Computed values

## beta-Si₃N₄, interstitial oxygen (Oᵢ), charge -1, spin 1/2, about Cs symmetry, nucleus: N with 3 Si at 1.70 to 1.77 Å, 2.52 Å from the atom with the most spin, mean of 2 alike
r²SCAN on HSE06 geometries results
remark: this charge is never the stable one
¹⁴N nuclear quadrupole coupling constant: -2.54 MHz
net unpaired spin inside the atomic Voronoi polyhedron: -0.002 electrons